Computed values

scheelite-type MoEuO4
functional: HSE
theoretical smallest valence-to-conduction band separation at the same k-point: 1.55 eV
crystallographic density D_x: 5.88 g cm⁻³
energy relative to the most stable decomposition products: -94 meV per atom

ThRhAl [P-62m]
functional: r²SCAN
B_0: 124 GPa